r2SCAN+SOC gives MoO$_{10}$Sn$_{2}$W [Pm, monoclinic] (remark: doubtful: the cell and its end members may not have kept one structure) an excess enthalpy over a mechanical mixture of Pmc21 SnWO$_{5}$ and Pmc21 SnMoO$_{5}$ of 0.585 meV atom⁻¹.